DFT results

Re2S5TeW (space group P3m1) / HSE06+D3(BJ) (remark: doubtful) / net magnetic moment μ 0.1 μ_B/atom
V6GaSb (vanadium gallium antimonide) (space group Pm-3), at the lattice parameters of V6SnSb / HSE / electronic density of states near the Fermi level (within about 0.2 eV) 0.899 states/eV per atom
AsCa2O7V (space group Cm), uniaxial strain ∥ [100]: +1% / r2SCAN+D3(BJ) / calculated direct gap Eg,dir 4.119 eV
TaNiSi4 (tantalum nickel silicide) (space group R-3m) / PET-OMAD-S (machine-learned potential) / C44 91.02 GPa / Poisson's ratio (Hill) 0.322 / aggregate compressional wave velocity VP 5.968 km/s / transverse wave speed cT in a polycrystalline solid 3.059 km/s / Debye temperature ΘD from the average sound velocity 417.0 K
La2ScSnN (lanthanum scandium tin nitride) (space group P4/mmm), at the lattice parameters of La2YSnN / r²SCAN / average nearest-neighbor distance 2.693 Å / average Sc-site bond length (2 nearest neighbors) 2.416 Å
ZnHg3Te4 (space group P-43m) / GGA-PBEsol / lowest optical phonon frequency at Γ (imaginary shown as negative) 19.24 cm-1
intermetallic CaSc2Au3 (space group P4/mmm) / GGA-PBEsol / electronic density of states near the Fermi level (within about 0.2 eV) 0.676 states/eV per atom / Hill-averaged shear modulus GH 35.70 GPa / Hill-averaged Young's modulus 94.65 GPa / C11 130.0 GPa / C12 71.05 GPa / C13 68.08 GPa
La3Hf2ScGa6 (space group Cmmm) / PET-MAD-S 1.6 (machine-learned potential) / ΔEf -0.5 eV/atom